DFT results

MnFeRh4Al2 in P4/mmm by TM → density of states within about 0.4 eV of the Fermi energy 0.369 states/eV per atom, spin polarisation near the Fermi level -0.74 %, largest on-site spin moment 3.656 μ_B